DFT results

At the HSE06-D3(BJ)//r2SCAN+rVV10 level, the reaction Y* + Hhfac(g) → Y(hfac)* + H* (on O) at a top Y atom (originally bonded to 5 O) on clean (111) surface of bixbyite Y2O3 (1.94 nm² cell) (remark: not checked against measurements; a state may be metastable) shows a reaction energy of the ligand's uptake of -3.53 eV.
At the RPBE + harmonic transition-state theory on rescaled r2SCAN geometries and vibrations level, N migration by the interstitial mechanism in V (Im-3m) (under 1 bar each of NH3 and H2, as if the solution stayed dilute and no compound formed) (remark: the same calculation in r2SCAN missed its lab check on diffusivities; run without spin, though r2SCAN would give the crystal moments; beyond the dilute limit, so only a formal value) shows a log10 of the permeability in atoms/(m s) (100 °C) of 31.3, a log10 of the permeability in atoms/(m s) (400 °C) of 28.0 and a log10 of the permeability in atoms/(m s) (800 °C) of 26.6.
At the RPBE ΔSCF on r2SCAN+rVV10 geometries level, an O atom (bonded to H and C, and to Mo of the surface; donating an H bond to O) of intact adsorbed acetylacetone (enol) on bare Mo(110) (coverage 0.89 per nm²) (remark: its lab check passed, but had no case like this) shows a core-level O 1s binding energy (from the Fermi level, calibrated to one measured line) of 532.73 eV.
At the PBEsol level, an anatase cell of 8 TiO2 units in which boron replaces 2 of the titanium atoms and 1 oxygen atom is missing (lowest arrangement found, stress-free, space group P1, the ideal anatase cell's axes a ≤ b) (remark: the same calculation in r2SCAN+rVV10 missed its lab check; the anatase cell is probably only metastable; the cell is polar, so this may be a frozen ferroelectric's response) shows a soft-mode frequency along a of 104 cm-1, a soft-mode frequency along b of 240 cm-1, a soft-mode frequency along c of 431 cm-1, a soft-mode share of the ionic permittivity along a of 0.25, a soft-mode share of the ionic permittivity along b of 0.10 and a soft-mode share of the ionic permittivity along c of 0.17.
According to PBE0-D3(BJ)//ωB97X-D3(BJ), the gas-phase dissociative electron attachment e⁻ + SiMe2(NHMe) → SiMe(NHMe) + CH3⁻ (remark: not checked against measurements) has a thermochemical threshold energy at 0 K of 2.21 eV.
According to r²SCAN, substitutional Fe on the B site in zincblende boron arsenide (charge +1) has a distance from Fe to As (the 4 nearest As) of 2.21 Å and a stretching force constant between Fe and As (the 4 nearest As) of 13.0 eV/Å².
At the r2SCAN+rVV10 level, a surface O atom (bonded to Si, and to Si of the adsorbate; 0.1 Å above the adsorbate-free surface's top heavy atom) beside the adsorbed product of the step O-SiH(NMe2)2* + H2O → O-SiH(NMe2)(OH)* + HNMe2 (earlier: SiH(NMe2)3 binds at O-H and loses NMe2 as HNMe2) on α-cristobalite SiO2(101) surface with 4.9 single silanol groups per nm² (coverage 0.61 per nm²) (remark: the product may have lower forms) shows a bond length O-Si of 1.60 Å and a bond length O-Si (to the adsorbate) of 1.62 Å.
According to r²SCAN, B in an interstitial site at the intrinsic (111) stacking fault in platinum (#225) (remark: not checked against measurements) has a segregation energy (on the lowest site in the fault, negative if bound) of -0.302 eV.
At the ωB97X-D3(BJ) level, the gas-phase reaction Ru(C2H5)Cp(CO) + cyclo[NHSiH2NHSiH2] → RuH(cyclo[NSiH2NHSiH2])(C2H5)Cp(CO) (second reactant: a molecular model of a silazane ring of two Si; surface modeled: silicon nitride) (remark: a structure keeps a stray imaginary mode; a species has a lower, rearranged form) shows a reaction entropy at 298 K and 1 bar of -181.6 J/(mol K) and a zero-point contribution to the reaction enthalpy of 3.6 kJ/mol.
According to CCSD(T)//ωB97X-D3(BJ), the gas-phase dissociative electron attachment e⁻ + MnI → Mn + I⁻ (remark: not checked against measurements) has a thermochemical threshold energy at 0 K of -0.79 eV.
At the ωB97M(2) with measured sublimation enthalpies and rev-vdW-DF2's formation energy of the solid level, the reaction Co(acac)3(g) + 2 SiH3Cl(g) → CoSi2(s) + 2 CH3CCH(g) + 3 CH2CO(g) + 3 CO(g) + 11/2 H2(g) + 2 HCl(g) (acac: acetylacetonate) (remark: the same calculation in ωB97M-V missed its lab check) shows a reaction enthalpy at 298 K of 11.38 eV.
According to rev-vdW-DF2, Si filling a single Ni vacancy 3.8 Å beneath the δ-Ni2Si(100) surface with Ni termination (axes b < a < c, Si relaxes off the site) (remark: this method missed its lab check on pure metals; the clean slab may be magnetic; run without spin, though it may be magnetic; a host atom moved far off its site) has a substitution energy (Si taken from solid Si, Ni returned to ferromagnetic solid Ni) of 0.66 eV.